compound  case  theory  remark  minimum Si–N bond length [Å]  length of the longest silicon–nitrogen bond [Å]  length of the Si-C bond to the adsorbed species [Å]
bare β-Si3N4(0001)  surface Si atom (bonded to 3 N, and to C of the adsorbate; 0.2 Å below the adsorbate-free surface's top heavy atom) beside reacted SiMe2(NMe2)2 (split into C6H17N2Si (on N and Si) and H (on N)), coverage 0.67 per nm²  r²SCAN+rVV10  the surface is metastable, as it has a lower form; other products may be lower  1.63  1.88  1.89